DFT results

Compound, Symmetry, System, Functional, Remark, Result
AgCdVSO3, P1, in the AgZnVSO3 lattice, MACE-MPA-0 (machine-learned potential), without LO-TO splitting, highest optical phonon frequency at Γ 812 cm^-1
BaLaAuS3, Cmcm, -, SevenNet-l3i5 (machine-learned potential), without LO-TO splitting, highest optical phonon frequency at Γ 252 cm^-1
Sc2RuIr, P4/mmm, in the Sc2RuNi lattice, r²SCAN, -, ⟨vF⟩ 7.428 10⁵ m/s
TiMo, I4/mmm, in the TiNb lattice, PBEsol, -, N(E) within ~0.2 eV of EF 1.459 states/eV per atom